{"compound": "ZrFe3", "space_group": "P-4m2", "method": "DFT (r2SCAN)", "mass density [g/cm^3]": 7.54, "ΔE vs. competing phases [meV atom⁻¹]": 4, "cohesive energy [eV atom⁻¹]": 5.07, "DOS at the Fermi level [per eV per atom]": 0.49}
{"compound": "K2HgO2", "space_group": "I4/mmm", "method": "DFT (r2SCAN)", "mass density [g/cm^3]": 4.87, "ΔE vs. competing phases [meV atom⁻¹]": -224, "cohesive energy [eV atom⁻¹]": 2.77}
{"compound": "BaCuS3", "space_group": "P21", "method": "r2SCANh", "mass density [g/cm^3]": 4.04, "ΔE vs. competing phases [meV atom⁻¹]": 74}
{"compound": "Zr2GaN", "space_group": "P63/mmc", "method": "r2SCANh", "mass density [g/cm^3]": 6.89, "ΔE vs. competing phases [meV atom⁻¹]": 75}
{"compound": "Ba4As3", "space_group": "I-43d", "method": "r2SCAN+rVV10", "mass density [g/cm^3]": 5.28, "ΔE vs. competing phases [meV atom⁻¹]": 42, "cohesive energy [eV atom⁻¹]": 3.91, "DOS at the Fermi level [per eV per atom]": 1.16}
{"compound": "BiSb3Se6", "space_group": "P21/m", "method": "r2SCAN+rVV10", "mass density [g/cm^3]": 6.23, "cohesive energy [eV atom⁻¹]": 3.04}
{"compound": "β-Al2TiO5", "space_group": "Cmcm", "method": "DFT (r2SCAN)", "mass density [g/cm^3]": 3.73, "ΔE vs. competing phases [meV atom⁻¹]": 23, "cohesive energy [eV atom⁻¹]": 6.55, "measured": "density = 3.68 g/cm³"}
{"compound": "CoAuTe4", "space_group": "P2/m", "method": "DFT (r2SCAN)", "mass density [g/cm^3]": 8.07, "ΔE vs. competing phases [meV atom⁻¹]": -2, "cohesive energy [eV atom⁻¹]": 3.00, "DOS at the Fermi level [per eV per atom]": 0.20}
{"compound": "Ca2ZnN2", "space_group": "I4/mmm", "method": "DFT (r2SCAN)", "mass density [g/cm^3]": 3.61, "ΔE vs. competing phases [meV atom⁻¹]": -120, "cohesive energy [eV atom⁻¹]": 3.91}
{"compound": "Pb4Ti3TeO13", "space_group": "R3m", "method": "DFT (r2SCAN)", "mass density [g/cm^3]": 7.81, "ΔE vs. competing phases [meV atom⁻¹]": -9, "cohesive energy [eV atom⁻¹]": 5.25}
{"compound": "L12 HfAl3", "space_group": "Pm-3m", "method": "DFT (r2SCAN)", "mass density [g/cm^3]": 6.43, "ΔE vs. competing phases [meV atom⁻¹]": 30, "cohesive energy [eV atom⁻¹]": 4.69, "DOS at the Fermi level [per eV per atom]": 0.41, "measured": "HfAl3 (I4/mmm): density = 6.31 g/cm³ (X-ray)"}
{"compound": "CaFe2O4-type SrSc2O4", "method": "DFT (r2SCAN)", "mass density [g/cm^3]": 4.60, "ΔE vs. competing phases [meV atom⁻¹]": -41, "cohesive energy [eV atom⁻¹]": 6.67, "measured": "density = 4.59 g/cm³"}
{"compound": "Bi4TeSe2", "space_group": "R-3m", "method": "r2SCAN+D4", "mass density [g/cm^3]": 8.25, "ΔE vs. competing phases [meV atom⁻¹]": 26, "DOS at the Fermi level [per eV per atom]": 0.02}
{"compound": "NaCrTe2", "space_group": "P-3m1", "method": "DFT (r2SCAN)", "mass density [g/cm^3]": 5.20, "ΔE vs. competing phases [meV atom⁻¹]": -48, "cohesive energy [eV atom⁻¹]": 3.04}
{"compound": "ThNI", "space_group": "P4/nmm", "method": "r2SCAN+rVV10", "mass density [g/cm^3]": 7.92, "ΔE vs. competing phases [meV atom⁻¹]": -370, "cohesive energy [eV atom⁻¹]": 6.26}
{"compound": "Cu8Au(BC4N4)7(CN)4", "space_group": "P-42m", "method": "DFT (r2SCAN)", "mass density [g/cm^3]": 2.12, "ΔE vs. competing phases [meV atom⁻¹]": 512, "cohesive energy [eV atom⁻¹]": 5.67}